First-principles data

[r²SCAN] tetragonal Ba4AgIn2 (I4/mmm): nearest neighbours (Ba–Ag) = 3.64 Å, nearest neighbours (Ba–In) = 3.64 Å
[r²SCAN] monoclinic Li3Np2ZrS6 (C2/m): nearest neighbours (Li–S) = 2.60 Å, nearest neighbours (Zr–S) = 2.61 Å, nearest neighbours (Np–S) = 2.78 Å
[r2SCAN+rVV10] BaAcAlS4 (P21/m): nearest neighbours (Al–S) = 2.23 Å, nearest neighbours (Ac–S) = 2.99 Å, nearest neighbours (Ba–S) = 3.15 Å
[r2SCAN+rVV10] triclinic C17H12F4O (P-1): nearest neighbours (C–H) = 1.08 Å, nearest neighbours (C–C) = 1.21 Å, nearest neighbours (C–F) = 1.33 Å, nearest neighbours (C–O) = 1.35 Å